Simulation summary

| crystal | space group | functional | result |
|---|---|---|---|
| Zr₂IrAs (zirconium iridium arsenide) | P2₁/m, No. 11 | DFT (r2SCAN) | elastic constant C46 2.2 GPa |
| NiAsF | P21 | DFT (r2SCAN) | elastic constant C46 -3.9 GPa |
| YScCF₂ | P3m1, No. 156 | DFT (r2SCAN) | elastic constant C11 238 GPa; elastic constant C12 91.1 GPa; elastic constant C13 91.5 GPa; elastic constant C33 143 GPa; elastic constant C44 97.4 GPa; elastic constant C14 -15.7 GPa |
| YPTeS₃ | P-1, No. 2 | r2SCAN+rVV10 | elastic constant C11 67.1 GPa; elastic constant C12 6.4 GPa; elastic constant C13 11.3 GPa; elastic constant C22 52.8 GPa; elastic constant C23 12.4 GPa; elastic constant C33 19.2 GPa |